| formula | space group | theory | result |
|---|---|---|---|
| hexagonal EuMgAs2 | P63/mmc | r²SCAN | net magnetization 0.00 μB/atom |
| rhombohedral MgPtF6 | R-3 | HSE06 | calculated direct band gap 4.71 eV; crystallographic density Dx 5.31 g/cm3; formation energy ΔEcp relative to the most competing phases -104 meV atom⁻¹ |